Simulation summary

crystal, case, theory, remark, result
"InGaZnO4 (amorphous, quench rate = 270 K/ps)", "O atom (bonded to 2 In and 1 Ga; 3.22 Å from the defect) at an O vacancy (charge 0; the missing O was bonded to 2 In and 1 Ga; nearest metals Ga at 1.6 Å, In at 1.7 Å, In at 2.5 Å, In at 3.5 Å and In at 3.5 Å)", LAK on r2SCAN geometries, "such values missed their lab check; a learned potential made the glass; the sign means little, as η is near 1", quadrupole coupling C_Q of ¹⁷O 5.88 MHz
amorphous oxide of In and Zn in the atomic ratio 1:2, "O atom (bonded to 1 In and 2 Zn; 1.80 Å from the defect) at interstitial H (charge +1; as a hydroxyl; nearest metals Zn at 2.3 Å, In at 2.6 Å, In at 2.8 Å, In at 2.9 Å and Zn at 3.2 Å)", r2SCAN, such values missed their lab check; a learned potential made the glass, quadrupole coupling C_Q of ¹⁷O 4.11 MHz; field-gradient asymmetry η 0.43
amorphous Ga2O3, "O atom (bonded to 3 Ga; 2.41 Å from the defect) at an O vacancy (charge 0; the missing O was bonded to 4 Ga; nearest metals Ga at 1.4 Å, Ga at 2.0 Å, Ga at 2.1 Å, Ga at 2.2 Å and Ga at 3.4 Å)", r2SCAN, such values missed their lab check; a learned potential made the glass, quadrupole coupling C_Q of ¹⁷O 5.68 MHz; field-gradient asymmetry η 0.56
amorphous In-Ga-Zn-O (In:Ga:Zn = 2:2:1), "O atom (bonded to 2 In and 1 Ga; 3.40 Å from the defect) at interstitial H (charge -1; as H on metal; nearest metals In at 1.7 Å, In at 3.1 Å, In at 3.2 Å, Ga at 3.4 Å and Ga at 3.5 Å)", r2SCAN, such values missed their lab check; a learned potential made the glass; usually not the lowest form at this charge; includes a lasting rearrangement of the glass, quadrupole coupling C_Q of ¹⁷O 5.98 MHz; field-gradient asymmetry η 0.35
amorphous In-Ga-Zn-O (In:Ga:Zn = 1:1:2), "O atom (bonded to 2 In and 2 Zn; 3.71 Å from the defect) at an O vacancy holding two H (charge +2; as one H on metal and a hydroxyl; the missing O was bonded to 1 In and 3 Zn; nearest metals Zn at 2.0 Å, Zn at 2.0 Å, In at 2.1 Å, Zn at 2.4 Å and Zn at 3.6 Å)", r2SCAN, such values missed their lab check; a learned potential made the glass, quadrupole coupling C_Q of ¹⁷O -3.24 MHz; field-gradient asymmetry η 0.50
amorphous In-Ga-Zn oxide (In:Ga:Zn = 2:1:1), "O atom (bonded to 1 In, 2 Ga and 1 Zn; 3.00 Å from the defect) at an O vacancy (charge 0; the missing O was bonded to 3 In and 1 Zn; nearest metals In at 1.8 Å, In at 2.0 Å, Zn at 2.1 Å, In at 2.6 Å and Ga at 3.3 Å)", HSE06 on r2SCAN geometries, such values missed their lab check; a learned potential made the glass, quadrupole coupling C_Q of ¹⁷O 2.00 MHz
amorphous In-Ga-Zn-O (In:Ga:Zn = 4:2:3), "O atom (bonded to 3 In and 1 Zn at 2.16 to 2.32 Å), defect-free, quenched sample 5", r2SCAN with semicore states, such values missed their lab check; a learned potential made the glass, quadrupole coupling C_Q of ¹⁷O 3.72 MHz
amorphous In-Ga-Zn-O (In:Ga:Zn = 1:3:6), "O atom (bonded to 2 Ga and 1 Zn; 2.74 Å from the defect) at an O vacancy (charge 0; the missing O was bonded to 1 Ga and 3 Zn; nearest metals Ga at 1.6 Å, Zn at 1.6 Å, Zn at 1.9 Å, Zn at 2.5 Å and Zn at 3.3 Å)", HSE06 on r2SCAN geometries, "such values missed their lab check; a learned potential made the glass; the sign means little, as η is near 1", quadrupole coupling C_Q of ¹⁷O 4.79 MHz
amorphous In-Ga-Zn-O (In:Ga:Zn = 1:3:2), "O atom (bonded to 1 In, 1 Ga and 1 Zn; 3.71 Å from the defect) at interstitial H (charge +1; as a hydroxyl; nearest metals Ga at 2.5 Å, In at 2.6 Å, Zn at 2.7 Å, Ga at 2.9 Å and Ga at 3.3 Å)", LAK on r2SCAN geometries, such values missed their lab check; a learned potential made the glass, quadrupole coupling C_Q of ¹⁷O 4.18 MHz
amorphous In-Ga-Zn-O (In:Ga:Zn = 5:1:3), "O atom (bonded to 3 In and 1 Zn; 3.13 Å from the defect) at an O vacancy holding one H (charge -1; as H on metal; the missing O was bonded to 2 In, 1 Ga and 1 Zn; nearest metals In at 1.8 Å, In at 1.9 Å, In at 2.7 Å, In at 3.3 Å and Ga at 3.6 Å)", r2SCAN, "such values missed their lab check; a learned potential made the glass; it may ionize in a larger cell; metals trap two of the electrons, and in HSE06 such forms are almost never as stable as charge +1", quadrupole coupling C_Q of ¹⁷O 2.20 MHz; field-gradient asymmetry η 0.73
amorphous In-Ga-Zn oxide (In:Ga:Zn = 1:4:1), "O atom (bonded to 1 In and 2 Ga at 1.84 to 2.25 Å), defect-free, quenched sample 2", r2SCAN with semicore states, such values missed their lab check; a learned potential made the glass, quadrupole coupling C_Q of ¹⁷O -5.34 MHz
amorphous oxide of Ga and Zn in the atomic ratio 1:5, "O atom (bonded to 1 Ga and 2 Zn; 2.83 Å from the defect) at interstitial H (charge -1; as H on metal; nearest metals Zn at 1.7 Å, Zn at 1.8 Å, Zn at 2.6 Å, Zn at 3.3 Å and Zn at 3.3 Å)", r2SCAN, such values missed their lab check; a learned potential made the glass; usually not the lowest form at this charge, quadrupole coupling C_Q of ¹⁷O -4.56 MHz; field-gradient asymmetry η 0.87
amorphous In-Ga-Zn oxide (In:Ga:Zn = 3:1:2), "O atom (bonded to 1 Ga and 3 Zn; 2.80 Å from the defect) at interstitial H (charge -1; as H on metal; nearest metals Zn at 1.7 Å, In at 2.0 Å, Ga at 2.9 Å, Zn at 2.9 Å and Zn at 3.2 Å)", LAK on r2SCAN geometries, such values missed their lab check; a learned potential made the glass; usually not the lowest form at this charge, quadrupole coupling C_Q of ¹⁷O -2.38 MHz
amorphous In-Ga-Zn-O (In:Ga:Zn = 1:2:1), "O atom (bonded to 1 In, 2 Ga and 1 Zn at 1.85 to 2.42 Å), defect-free, quenched sample 4", HSE06 on r2SCAN geometries, such values missed their lab check; a learned potential made the glass, quadrupole coupling C_Q of ¹⁷O -3.59 MHz
amorphous oxide of In and Ga in the atomic ratio 1:5, "O atom (bonded to 3 Ga; 3.42 Å from the defect) at an O vacancy holding two H (charge +2; as one H on metal and a hydroxyl; the missing O was bonded to 3 Ga; nearest metals Ga at 2.0 Å, Ga at 2.2 Å, Ga at 2.6 Å, Ga at 3.2 Å and Ga at 3.4 Å)", HSE06 on r2SCAN geometries, such values missed their lab check; a learned potential made the glass, quadrupole coupling C_Q of ¹⁷O 3.61 MHz